{"formula": "trigonal RuZrCaO6", "sg": "#163", "xc": "r2SCAN meta-GGA", "ħω_p [eV]": 1.05, "r.m.s. Fermi speed [×10⁵ m/s]": 1.09, "ρλ [×10⁻¹⁶ Ω m²]": 52.0, "lowest plasma frequency ω_p [eV]": 0.80, "max. plasma freq. [eV]": 1.42, "resistivity–mean free path product along the best axis [×10⁻¹⁶ Ω m²]": 29.4}
{"formula": "La6Ni2Au", "sg": "Immm", "xc": "r2SCAN meta-GGA", "ħω_p [eV]": 1.91, "r.m.s. Fermi speed [×10⁵ m/s]": 2.20, "ρλ [×10⁻¹⁶ Ω m²]": 32.7, "lowest plasma frequency ω_p [eV]": 1.67, "max. plasma freq. [eV]": 2.11, "resistivity–mean free path product along the best axis [×10⁻¹⁶ Ω m²]": 28.2}
{"formula": "SrY2Mg3", "sg": "P4/mmm", "xc": "r2SCAN meta-GGA", "ħω_p [eV]": 3.03, "r.m.s. Fermi speed [×10⁵ m/s]": 3.59, "ρλ [×10⁻¹⁶ Ω m²]": 20.6, "lowest plasma frequency ω_p [eV]": 2.35, "max. plasma freq. [eV]": 3.32, "resistivity–mean free path product along the best axis [×10⁻¹⁶ Ω m²]": 17.7}
{"formula": "orthorhombic PdZr4N2", "sg": "#63", "xc": "r2SCAN meta-GGA", "ħω_p [eV]": 3.27, "r.m.s. Fermi speed [×10⁵ m/s]": 3.32, "ρλ [×10⁻¹⁶ Ω m²]": 16.2, "lowest plasma frequency ω_p [eV]": 2.30, "max. plasma freq. [eV]": 4.02, "resistivity–mean free path product along the best axis [×10⁻¹⁶ Ω m²]": 10.9}